{"compound": "Si2Se", "system": "S substituting for Se in a sheet, 1 in 16", "method": "r2SCAN+rVV10", "energy of substitution [eV]": -0.37}
{"compound": "trigonal K2Pb2AsSb", "space_group": "P3m1", "system": "substitutional bismuth impurity at the antimony site (Bi_Sb), 1 in every 4 substituted", "method": "PBEsol", "energy of substitution [eV]": 0.21}
{"compound": "rhombohedral Sn2Si5C6Ge", "space_group": "R3m", "system": "substitutional boron impurity at the carbon site (B_C) (site 4 of 6), 1 in every 18 substituted", "method": "r2SCAN", "energy of substitution [eV]": -0.49}
{"compound": "hexagonal BaNi2Al9", "space_group": "P6/mmm", "system": "substitutional tin impurity at the aluminum site (Sn_Al) (2-fold site), 1 in every 18 substituted", "method": "HSE06", "energy of substitution [eV]": 1.30}
{"compound": "orthorhombic BaO2 (barium peroxide)", "space_group": "Cmce", "system": "substitutional fluorine impurity at the oxygen site (F_O) (site 1 of 2), 1 in every 16 substituted", "method": "PBEsol+D3", "remark": "doubtful: it includes the strain energy of another functional's geometry", "energy of substitution [eV]": -1.81}
{"compound": "CaCo4P2", "space_group": "P42/mnm", "system": "Y substituting for Ca, 1 in 4", "method": "PBEsol", "energy of substitution [eV]": -1.13}
{"compound": "monoclinic CsBC4N4", "space_group": "C2/c", "system": "substitutional cadmium impurity at the boron site (Cd_B), 1 in every 4 substituted", "method": "AM05", "remark": "doubtful: it includes the strain energy of another functional's geometry", "energy of substitution [eV]": 5.18}
{"compound": "C11b Cr2Al", "space_group": "I4/mmm", "system": "substitutional iridium impurity at the aluminum site (Ir_Al), 1 in every 9 substituted", "method": "HSE06", "energy of substitution [eV]": 0.34}